Calculated properties

Task: estimate the r2SCAN result for HfAu (space group P4/nmm, tetragonal).
Answer: ΔH_f -0.60 eV per atom

Q: What does PBEsol give for In₃AlSb₄ (space group Amm2, orthorhombic)?
A: The average volume per atom is 33.2 Å³ per atom.

Task: estimate the r2SCAN result for ScAlN₂ (space group P3m1, trigonal) (at 5 GPa).
Answer: relative change in volume ΔV/V_0 -2.779 %

Task: estimate the PBEsol result for Sc₆Sn₂N (space group P-3m1, trigonal).
Answer: compression modulus 85 GPa

Q: What does LDA give for PbB2ZrSO5 (space group P1) (remark: doubtful)?
A: The electron effective mass is 1.44 m_e.

Task: estimate the PBEsol result for YScSi (space group P4/nmm) (remark: without LO-TO splitting).
Answer: highest Γ-point phonon frequency 266 cm^-1

Q: What does r2SCAN give for Rb₂CuF₅ (space group P4/mmm, tetragonal) (remark: not the ground state)?
A: The a is 6.154 Å, the c-axis lattice parameter is 3.872 Å, the theoretical density is 3.731 g/cm3 and the avg. NN distance r_NN is 2.147 Å.

Task: estimate the PET-OMAD-S (machine-learned potential) result for Sc₇AlN₈ (space group P4/mmm, tetragonal) (remark: without LO-TO splitting).
Answer: highest Γ-point phonon frequency 769 cm^-1

Task: estimate the r2SCAN result for BaCu₃O₄ (space group Cmmm, orthorhombic) (+3% [001] uniaxial strain).
Answer: total magnetic moment per atom 0.12 μB/atom

Task: estimate the HSE06 result for LaAu₂AgGa₂ (space group P-3m1, trigonal) (remark: doubtful: it includes the strain energy of another functional's geometry).
Answer: ΔH_f -0.56 eV per atom

Q: What does PBEsol give for BaMgLi₂V₂O₈ (space group P-3, trigonal)?
A: The electron effective mass is 4.16 m_e.

Q: What does r2SCAN give for VMo₂ (space group I4/mmm, tetragonal)?
A: The Debye temperature (elastic) is 455.7 K.

Task: estimate the PET-MAD-S 1.6 (machine-learned potential) result for Sn2Ge3S2Se3 (space group R3m) (at 0.5 GPa).
Answer: average volume per atom 24.2 Å³ per atom

Task: estimate the LDA result for Mg₄SSe₂Te (space group P-4m2, tetragonal).
Answer: C33 54.61 GPa, C44 21.05 GPa, Poisson's ratio (Voigt–Reuss–Hill average) 0.365, aggregate compressional wave velocity V_P 4.569 km s⁻¹, v_t (polycrystal) 2.104 km s⁻¹ and Debye temperature (elastic) 238.4 K

Q: What does PET-OMat-S (machine-learned potential) give for Co₄N (space group Pm-3m, cubic) (+1% [111] uniaxial strain)?
A: The average volume per atom is 10.3 Å³ per atom.

Task: estimate the LDA result for In₂SSeTe (space group Cm, monoclinic).
Answer: average volume per atom 29.0 Å³ per atom